Calculated properties

DFT-PBEsol predicts that WC-type VN in P-6m2, no. 187 has a mean Fermi velocity of 2.502 10⁵ m/s.